DFT results

compound & space group & system & observed & functional & result \\
\hline
SrO2 & I4/mmm & - & density = 4.78 g/cm³ & rev-vdW-DF2 & density 4.74 g/cm³; energy above competing phases 21 meV/atom \\
In2Al2GeTe4 & C2 & - & - & r2SCAN+rVV10 & net moment 0.0 μB/atom \\
K$_7$Pd$_6$(Se$_2$)$_3$(BF$_4$)Se$_6$ & No. 160 & - & - & r2SCAN & bulk modulus 31 GPa \\
NdSBr & No. 14 & - & - & r2SCAN & energy of formation -2.3 eV/atom \\
Os$_4$AlSi$_3$ & No. 123 & - & - & PBEsol & energy of formation -0.4 eV/atom \\
MgAs$_4$ & No. 14 & - & - & r2SCAN & net moment 0.0 μB/atom \\
CaTiTa$_3$V$_2$Co$_2$Ru$_4$Sb$_7$ & No. 160 & temperature: 300 & - & r2SCAN & lattice thermal conductivity in its best direction at 300 K by the Boltzmann equation in r2SCAN 8.93 W/(m K); mean lattice thermal conductivity with one isotope of each element at 300 K by the Boltzmann equation in r2SCAN 6.95 W/(m K); share of the heat-carrying phonons' scattering that is by four-phonon collisions at 300 K by the Boltzmann equation in r2SCAN 3.5 %; free path beyond which half of the heat is carried at 300 K by the Boltzmann equation in r2SCAN 50.8 nm; lattice thermal conductivity along a at 300 K by the Boltzmann equation in r2SCAN 8.93 W/(m K); lattice thermal conductivity along b at 300 K by the Boltzmann equation in r2SCAN 8.93 W/(m K) \\
Ir3Zn2Al & P-3m1 & - & - & PBEsol & volume 13 Å³/atom \\